Computed values

* CoPdGe₂ [Pmc2₁, no. 26], 1/1 SL: v2-sregTM electronic DOS in a window of about ±0.4 eV centered on the Fermi energy 0.344 states/eV per atom
* Rh2AlIn [R-3m], 2 + 2 superlattice: DFT-PBEsol electronic DOS in a window of about ±0.4 eV centered on the Fermi energy 0.461 states/eV per atom
* Mg₂Cd₄S₄TeSe [Cm, no. 8]: DFT (r2SCAN) volume 26.6 Å3/atom
* VCrPt₂ [P4/mmm, no. 123], 1/1 SL: RPA@PBEsol (remark: doubtful: it includes the strain energy of another functional's geometry) E_form -0.40 eV per atom
* TaRhAu [I4mm, no. 107]: DFT (r2SCAN) E_form -0.39 eV per atom
* ZnSiSb₂ [I-42d, no. 122]: DFT (r2SCAN) electron effective mass m* 0.16 m_e
* Cu₂Ni₂InSb [Imm2, no. 44], 1/1 SL: DFT (r2SCAN) density ρ 9.207 g cm⁻³, ⟨dNN⟩ 2.584 Å, lattice parameter along the a axis 4.825 Å, unit-cell parameter b 5.061 Å, lattice constant c 7.107 Å, average bond length from Cu to its 6 closest atoms 2.466 Å
* ordered Sr₀.₅Ca₀.₅F₂ [P4/nmm, no. 129], 2/2 SL: r²SCAN+rVV10 volume 14.6 Å3/atom
* MgAuB₄ [P6/mmm, no. 191], 1/1 SL: hybrid DFT (HSE06) (remark: doubtful: it includes the strain energy of another functional's geometry) E_form 0.28 eV per atom
* Ca₂ZrPbO₆ [C2/m, no. 12]: DFT (r2SCAN) calculated electronic band gap 2.50 eV
* PdCuTe₂Se₂ [P2/m, no. 10], 3/3 SL: TASK electronic DOS in a window of about ±0.4 eV centered on the Fermi energy 0.510 states/eV per atom
* BaAlSnH [P3m1, no. 156]: hybrid DFT (HSE06) volume 24.3 Å3/atom
* MoCoNi₂ [P4/mmm, no. 123]: PET-OMat-S (machine-learned potential) bulk modulus K 230 GPa
* Rb₂Pt₃Se₂S₂ [Fmm2, no. 42], 1/1 SL: PET-OMat-S (machine-learned potential) volume 27.8 Å3/atom
* TiRhCu₄ [F-43m, no. 216]: PET-OMat-S (machine-learned potential) polycrystalline longitudinal elastic wave velocity vl 5.149 km s⁻¹, transverse sound velocity vt of the polycrystalline aggregate 2.511 km s⁻¹, Debye temperature from elastic constants 358.5 K
* ordered CuCNSe₀.₅S₀.₅ [Pm, no. 6], 1/1 SL: revTPSS (remark: doubtful: it includes the strain energy of another functional's geometry) E_form 0.29 eV per atom